Calculated properties

(11-22) GB in ruthenium decorated with O in void 1 and missing both its loosely packed and its tightly packed Ru atom; r²SCAN (VASP, on a learned potential's structure, cutoff ev: 450, mesh ang: 32, semicore: True); segregation energy per defect: -1.28 eV
(11-24) grain boundary in ruthenium doped interstitially with carbon at position 2; r²SCAN (our DFT code, on a learned potential's structure, coarse mesh); segregation energy per defect: -1.26 eV